{"formula": "the aqueous cleavage of the Si-Si bond of Si(SiH3)(OH)F-SiH3 (a cluster model of silicon) by F⁻", "case": "3 further explicit waters, etchant at 1 mol/L, associative path", "xc": "PBE0-D3(BJ)/SMD//B3LYP-D4", "remark": "this method missed its lab check", "Gibbs energy of the reactant complex relative to the separated reactants (25 °C) [kJ/mol]": 13.6, "Gibbs energy of the first intermediate relative to the separated reactants (adduct, 25 °C) [kJ/mol]": 8.4, "Gibbs energy of the second transition state relative to the separated reactants (Si-Si breaks, 25 °C) [kJ/mol]": 47.9, "Gibbs energy of the second intermediate relative to the separated reactants (with the bond broken and a new group on the center, 25 °C) [kJ/mol]": 34.1, "Gibbs energy of the third transition state relative to the separated reactants (2 H transfers, 25 °C) [kJ/mol]": 43.8, "Gibbs energy of the product complex relative to the separated reactants (25 °C) [kJ/mol]": -85.7}
{"formula": "the aqueous cleavage of the Si-N bond of Si(OH)3-NHSiH3 (a cluster model of silicon nitride) by water (helped by HF)", "case": "3 further explicit waters, etchant at 1 mol/L, associative path", "xc": "ωB97M-V/SMD//B3LYP-D4", "remark": "this method missed its lab check", "Gibbs energy of the reactant complex relative to the separated reactants (25 °C) [kJ/mol]": 26.5, "Gibbs energy of the first transition state relative to the separated reactants (Si-O forms, 25 °C) [kJ/mol]": 49.4, "Gibbs energy of the intermediate relative to the separated reactants (adduct, 25 °C) [kJ/mol]": 30.6, "Gibbs energy of the product complex relative to the separated reactants (25 °C) [kJ/mol]": -24.3}
{"formula": "water-induced Si–Si bond scission in the SiH2(OH)-Si(SiH3)3 cluster model of silicon in aqueous solution", "case": "model with 3 extra explicit waters, reacting directly in pure water without forming an adduct", "xc": "r2SCAN-D4/SMD//B3LYP-D4", "remark": "this method missed its lab check", "Gibbs energy of the reactant complex relative to the separated reactants (25 °C) [kJ/mol]": 8.5, "Gibbs energy of the first transition state relative to the separated reactants (Si-O forms, Si-Si breaks and H transfer, 25 °C) [kJ/mol]": 70.6, "Gibbs energy of the intermediate relative to the separated reactants (with the bond broken and a new group on the center, 25 °C) [kJ/mol]": 37.5, "Gibbs energy of the product complex relative to the separated reactants (25 °C) [kJ/mol]": -66.8}
{"formula": "the aqueous cleavage of the Si-N bond of Si(OSiH3)2(OH)-NHSiH3 (a cluster model of silicon oxynitride) by H3PO4", "case": "3 further explicit waters, etchant at 1 mol/L, associative path", "xc": "ωB97M-V/C-PCM//B3LYP-D4", "remark": "this method missed its lab check", "Gibbs energy of the reactant complex relative to the separated reactants (25 °C) [kJ/mol]": 28.9, "Gibbs energy of the first transition state relative to the separated reactants (Si-O forms, 25 °C) [kJ/mol]": 42.8, "Gibbs energy of the intermediate relative to the separated reactants (adduct, 25 °C) [kJ/mol]": 13.7, "Gibbs energy of the second transition state relative to the separated reactants (Si-N breaks, 25 °C) [kJ/mol]": 15.5, "Gibbs energy of the product complex relative to the separated reactants (25 °C) [kJ/mol]": -26.0}
{"formula": "the aqueous cleavage of the Si-Cl bond of Si(OSiH3)(OH)2-Cl (a cluster model of SiO2 with leftover Cl) by water (helped by HF)", "case": "3 further explicit waters, etchant at 1 mol/L, associative path", "xc": "r2SCAN-D4/SMD//B3LYP-D4", "remark": "this method missed its lab check", "Gibbs energy of the reactant complex relative to the separated reactants (25 °C) [kJ/mol]": 12.8, "Gibbs energy of the first transition state relative to the separated reactants (Si-O forms and H transfer, 25 °C) [kJ/mol]": 41.6, "Gibbs energy of the intermediate relative to the separated reactants (adduct, 25 °C) [kJ/mol]": 24.3, "Gibbs energy of the second transition state relative to the separated reactants (Si-Cl breaks and H transfer, 25 °C) [kJ/mol]": 25.2, "Gibbs energy of the product complex relative to the separated reactants (25 °C) [kJ/mol]": -26.2}
{"formula": "F⁻-induced scission of the Zr–O bond of Zr(OH)3-OSi(OH)3 (a model cluster for Zr silicate) in water", "case": "3 additional explicit waters, etchant concentration 1 mol/L, via initial coordination of the entering group to the metal", "xc": "ωB97M-V/C-PCM//B3LYP-D4", "remark": "this method missed its lab check; includes the metal's uptake of water; the metal may hold too few waters; forms with a further bridge, which can be much lower, were left out", "Gibbs energy of the reactant complex relative to the separated reactants (25 °C) [kJ/mol]": -70.8, "Gibbs energy of the first transition state relative to the separated reactants (Zr-F forms, 25 °C) [kJ/mol]": -19.8, "Gibbs energy of the first intermediate relative to the separated reactants (with the bond whole and a new group other than water on the metal, 25 °C) [kJ/mol]": -97.7, "Gibbs energy of the second transition state relative to the separated reactants (2 H transfers, 25 °C) [kJ/mol]": -57.7, "Gibbs energy of the second intermediate relative to the separated reactants (with the bond whole and a new group other than water on the metal, 25 °C) [kJ/mol]": -71.7, "Gibbs energy of the third transition state relative to the separated reactants (Zr-O breaks, 25 °C) [kJ/mol]": -42.3}
{"formula": "F⁻-induced Si–O bond scission of Si(OH)2F-OH in water", "case": "3 extra explicit H2O, [etchant] = 1 M, associative pathway", "xc": "r2SCAN-D4/SMD//B3LYP-D4", "remark": "this method missed its lab check", "Gibbs energy of the reactant complex relative to the separated reactants (25 °C) [kJ/mol]": -6.1, "Gibbs energy of the first transition state relative to the separated reactants (Si-F forms, 25 °C) [kJ/mol]": 14.8, "Gibbs energy of the intermediate relative to the separated reactants (adduct, 25 °C) [kJ/mol]": -3.3, "Gibbs energy of the second transition state relative to the separated reactants (Si-O breaks and H transfer, 25 °C) [kJ/mol]": 59.2, "Gibbs energy of the product complex relative to the separated reactants (25 °C) [kJ/mol]": -2.2}
{"formula": "aqueous oxidation of the Si-Si bond of SiH3-SiH3 (a cluster model of silicon) by H2O2 with HF", "case": "3 additional explicit water molecules, 1 M preassociated etchant, single-step oxidation", "xc": "DLPNO-CCSD(T)/CBS//B3LYP-D4 plus ωB97M-V/SMD solvation", "remark": "this method missed its lab check", "Gibbs energy of the reactant complex relative to the separated reactants (25 °C) [kJ/mol]": 28.4, "Gibbs energy of the transition state relative to the separated reactants (2 Si-O bonds form, Si-Si breaks, O-O breaks and 4 H transfers, 25 °C) [kJ/mol]": 133.7, "Gibbs energy of the product complex relative to the separated reactants (25 °C) [kJ/mol]": -487.8}
{"formula": "Si–N bond cleavage in Si(CH3)(OH)2-NHSiH3 (a cluster model of SiCN) by HF2⁻ in aqueous solution", "case": "3 extra explicit H2O, [etchant] = 1 M, associative pathway", "xc": "LC-ωPBE-D3(BJ)/SMD//B3LYP-D4", "remark": "this method missed its lab check", "Gibbs energy of the reactant complex relative to the separated reactants (25 °C) [kJ/mol]": 20.3, "Gibbs energy of the first transition state relative to the separated reactants (Si-F forms, 25 °C) [kJ/mol]": 66.3, "Gibbs energy of the intermediate relative to the separated reactants (adduct, 25 °C) [kJ/mol]": 17.6, "Gibbs energy of the product complex relative to the separated reactants (25 °C) [kJ/mol]": -13.1}
{"formula": "acid hydrolysis of the Si–O bond in Si(OH)3-OGe(OH)3 (a cluster model of SiGe oxide) with aqueous H3O⁺", "case": "3 extra explicit H2O, [etchant] = 1 M, associative pathway", "xc": "ωB97M-V/SMD//B3LYP-D4", "remark": "this method missed its lab check; probably too high, as the hydronium must stay beside the bond", "Gibbs energy of the reactant complex relative to the separated reactants (25 °C) [kJ/mol]": 24.0, "Gibbs energy of the first transition state relative to the separated reactants (Si-O forms and H transfer, 25 °C) [kJ/mol]": 77.4, "Gibbs energy of the first intermediate relative to the separated reactants (adduct, 25 °C) [kJ/mol]": 76.2, "Gibbs energy of the second intermediate relative to the separated reactants (adduct, 25 °C) [kJ/mol]": 83.0, "Gibbs energy of the product complex relative to the separated reactants (25 °C) [kJ/mol]": 40.1}
{"formula": "the aqueous cleavage of the In-O bond of In(OH)2(H2O)-OIn(OH)2(H2O) (a cluster model of In2O3) by NH2OH (by its O)", "case": "3 further explicit waters, etchant at 1 mol/L, a path on which the metal first binds the new group", "xc": "LC-ωPBE-D3(BJ)/SMD//B3LYP-D4", "remark": "this method missed its lab check; includes the metal's uptake of water; the metal may hold too few waters; forms with a further bridge, which can be much lower, were left out", "Gibbs energy of the reactant complex relative to the separated reactants (25 °C) [kJ/mol]": -23.6, "Gibbs energy of the first transition state relative to the separated reactants (In-O forms, 25 °C) [kJ/mol]": -4.4, "Gibbs energy of the first intermediate relative to the separated reactants (with the bond whole and a new group other than water on the metal, 25 °C) [kJ/mol]": -27.1, "Gibbs energy of the second intermediate relative to the separated reactants (with the bond whole and a new group other than water on the metal, 25 °C) [kJ/mol]": -35.8, "Gibbs energy of the third transition state relative to the separated reactants (In-O breaks, 25 °C) [kJ/mol]": -7.6, "Gibbs energy of the product complex relative to the separated reactants (25 °C) [kJ/mol]": -14.0}
{"formula": "Si(GeH3)2F–GeH3 + H2O (aqueous Si–Ge cleavage, SiGe cluster model)", "case": "neat H₂O, associative path, 3 added explicit H₂O", "xc": "r2SCAN-D4/SMD//B3LYP-D4", "remark": "this method missed its lab check", "Gibbs energy of the reactant complex relative to the separated reactants (25 °C) [kJ/mol]": 21.8, "Gibbs energy of the first transition state relative to the separated reactants (Si-O forms and 2 H transfers, 25 °C) [kJ/mol]": 59.6, "Gibbs energy of the first intermediate relative to the separated reactants (adduct, 25 °C) [kJ/mol]": 60.7, "Gibbs energy of the second transition state relative to the separated reactants (Si-Ge breaks, 25 °C) [kJ/mol]": 79.0, "Gibbs energy of the second intermediate relative to the separated reactants (with the bond broken and a new group on the center, 25 °C) [kJ/mol]": 60.4, "Gibbs energy of the third transition state relative to the separated reactants (2 H transfers, 25 °C) [kJ/mol]": 52.3}